Calculated properties

Pt3Ag [#166], (11-20)-oriented surface, 6.9 Å thick layer
functional: HISS
workfunction: 4.67 eV